First-principles data

* GaAlSbAs [R3m]: HSE06+SOC undoped carriers of each sign (300 K) 4.6e+17 per cm³, undoped carriers of each sign (600 K) 2.2e+18 per cm³, undoped carriers of each sign (900 K) 5.6e+18 per cm³